When Ti on Si's site next to interstitial H in β-Si3N4 [P63/m] (charge -2, spin 1/2, about Cs symmetry, nucleus: N with 2 Si at 1.69 Å and 1 Ti at 2.07 Å, 2.07 Å from the atom with the most spin) is calculated with DD-PBE0 on HSE06 geometries, the ¹⁴N isotropic hyperfine coupling constant is -5.63 MHz, the ¹⁴N anisotropic hyperfine constant b (A∥ = a + 2b) is -0.53 MHz, the C<sub>Q</sub>(¹⁴N) is 1.42 MHz and the Voronoi spin population of the atom is 0.020 electrons. When a pair made of an oxygen vacancy defect and aluminum at the silicon position in Si<sub>2</sub>N<sub>2</sub>O [No. 36] (charge 0, spin 1/2, about C1 symmetry, nucleus: N with 3 Si at 1.71 to 1.74 Å, 1.71 Å from the atom with the most spin, the 3rd highest in isotropic coupling's size of 3 such) is calculated with PBEsol on HSE06 geometries (remark: this charge is never the stable one), the ¹⁴N isotropic hyperfine coupling constant is 16.0 MHz, the ¹⁴N anisotropic hyperfine constant b (A∥ = a + 2b) is 3.69 MHz, the C<sub>Q</sub>(¹⁴N) is -1.90 MHz and the Voronoi spin population of the atom is 0.074 electrons. When a pair made of an aluminum vacancy defect and boron at the aluminum position in w-AlN (charge -2, spin 1/2, about C1 symmetry, nucleus: N with 1 B at 1.68 Å and 3 Al at 1.92 to 1.94 Å, 2.5 Å from the atom with the most spin) is calculated with HSE06, the ¹⁴N isotropic hyperfine coupling constant is 16.8 MHz, the ¹⁴N anisotropic hyperfine constant b (A∥ = a + 2b) is 4.03 MHz, the C<sub>Q</sub>(¹⁴N) is 1.49 MHz, the nuclear quadrupole coupling asymmetry η is 0.16, the Voronoi spin population of the atom is 0.074 electrons and the s-orbital spin population in the atom's PAW sphere is 0.007 electrons. We ran DD-PBE0 on HSE06 geometries on nitrogen at the oxygen position in ordered Hf<sub>0.5</sub>Zr<sub>0.5</sub>O<sub>2</sub> [No. 7] (polar orthorhombic phase, Hf and Zr in alternate (001) planes, charge 0, spin 1/2, on the O site with 2 Hf and 1 Zr at a mean 2.11 Å, about C1 symmetry, nucleus: N with 2 Hf at 2.10 to 2.18 Å and 1 Zr at 2.20 Å, part of the defect and with the most spin) (remark: this charge is never the stable one) and found that its ¹⁴N isotropic hyperfine coupling constant is 17.5 MHz, its ¹⁴N anisotropic hyperfine constant b (A∥ = a + 2b) is 36.6 MHz, its C<sub>Q</sub>(¹⁴N) is 6.05 MHz and its Voronoi spin population of the atom is 0.832 electrons.